Simulation summary

compound, symmetry, system, theory, result
Rb3Pd2O6, "R-3, #148", -, r²SCAN, ⟨V_Bader⟩(Rb) 26.2 Å³; ⟨V_Bader⟩(Pd) 11.4 Å³; ⟨V_Bader⟩(O) 15.4 Å³
PS2, P21, -, r2SCAN+rVV10, formation energy -0.1 eV atom⁻¹
K2Na(O2)2, "Ibam, #72", -, HSE, magnitude of the largest O magnetic moment within atomic spheres 0.20 Bohr magnetons
K2ThW3O12, "R-3m, #166", -, r2SCAN shifted to the HSE06 gap, direct-transition absorption onset at α = 1 × 10⁴ cm⁻¹ 4.09 eV; computed absorption edge offset above Eg 0.40 eV; direct-transition absorption onset at α = 10 × 10⁴ cm⁻¹ 4.60 eV; direct contribution to the absorption coefficient at 589 nm 0.00 per μm; photovoltaic efficiency limit of a 0.5 μm film from direct optical transitions 0.0 %
Na3PuO4, "Cmmm, #65", -, r2SCAN shifted to the HSE06 gap, direct-transition absorption onset at α = 1 × 10⁴ cm⁻¹ 3.48 eV; computed absorption edge offset above Eg 0.34 eV; direct-transition absorption onset at α = 10 × 10⁴ cm⁻¹ 4.87 eV; direct contribution to the absorption coefficient at 589 nm 0.00 per μm; photovoltaic efficiency limit of a 0.5 μm film from direct optical transitions 0.8 %
Na3Tl3CoO8, "R-3m, #166", -, HSE, computed band gap Eg 1.8 eV
SrSn5, "Immm, #71", 119Sn Mössbauer spectroscopy, r²SCAN, site-averaged isomer shift δIS (CaSnO3 or SnO2 reference) 2.47 mm/s
Pd2Cu9Au, "P4/mmm, #123", -, r²SCAN, formation energy -0.1 eV atom⁻¹
C2H3MnN9O, "P2_1/c, #14", -, r2SCAN+rVV10, Néel temperature 12 K; mean-field ordering temperature 18 K; TCW -18 K; magnon bandwidth W 1.9 meV; maximum magnon velocity v_max 1.2 km s⁻¹; min. magnon speed 0.48 km s⁻¹
Nb14ZnSn, "P4/mmm, #123", 119Sn Mössbauer spectroscopy, r²SCAN, Sn isomer shift δ (vs. CaSnO3 or SnO2) 1.41 mm/s; ΔEQ(Sn) -0.01 mm/s; Sn-site Vzz 0.154 ×10²¹ V/m²; asymmetry parameter of the electric field gradient at Sn 0.00
Sr3Ga2Ge2, "Immm, #71", -, r²SCAN, formation energy -0.7 eV atom⁻¹
perovskite-type RbNbO3, Amm2, -, r²SCAN, elastic modulus c11 328 GPa; elastic modulus c12 86.3 GPa; elastic modulus c13 86.5 GPa; elastic modulus c22 175 GPa; elastic modulus c23 -7.2 GPa; elastic modulus c33 152 GPa
FeAuBr5, "C2/c, #15", -, r2SCAN+U+rVV10, atomic volume 31 Å³/atom
Pu2NCl3, "Iba2, #45", -, r2SCAN+U, number of electrons in occupied 3p states per Cl atom 5.3; Cl 3p-band center vs. VBM (occupied states) -4.07 eV
Zr3Ti2Ga3, P63/mcm, -, r²SCAN, ⟨ε2^inter⟩ (800–2500 nm) 31
CaAu11In, C2/m, -, r²SCAN, number of electrons in occupied 5d states per Au atom 9.8; DOS-weighted average of E − EF over occupied Au 5d states -4.39 eV; number of electrons in occupied 5s states per In atom 1.3; DOS-weighted average of E − EF over occupied In 5s states -6.75 eV; number of electrons in occupied 5p states per In atom 2.6; DOS-weighted average of E − EF over occupied In 5p states -4.17 eV
RbSr2Ta3O10, P4/mmm, -, r²SCAN, effective mass of electrons 0.44 m_0
La6GaSn2, "P-62m, #189", -, r²SCAN, magnetic moment per atom 0.6 Bohr magnetons per atom
Rb2KNaPb4, "Cmcm, #63", -, r²SCAN, number of electrons in occupied 6p states per Pb atom 2.9; Pb 6p-band center vs. VBM (occupied states) -1.52 eV
stannite CuZn2InS4, -, -, r2SCAN + spin-orbit coupling, spin splitting ΔEVB 0.00 meV; k-linear spin-splitting coefficient of the valence band 0.07 eV Å; energy separation of the spin-split conduction bands 0.00 meV
HgMnF2, "R-3m, #166", -, HSE, computed Eg (direct) 1.44 eV
CsNpV2O8, "C2/m, #12", -, r²SCAN, effective mass of electrons 3.00 m_0
Ca3Au2Sn, "P4/mmm, #123", -, r²SCAN, width of the hyperbolic region 0.00 eV; ⟨ε2^inter⟩ (800–2500 nm) 19
PaCl4F, "I4/m, #87", -, r2SCAN+rVV10, computed Eg (direct) 2.68 eV; computed band-gap energy (incl. SOC) 2.46 eV